crystal & space group & case & theory & result \\
\hline
CoCu2Al4 & C2/m & Au substituting for Cu, 1 in 10 & DFT (r2SCAN) & DOS near EF (about ±0.4 eV) 0.491 states/eV per atom \\
CuBaSeF & #129 & (1 0 0) facet, slab thickness = 6.2 Å & hybrid DFT (HSE06) & EA 1.8 eV \\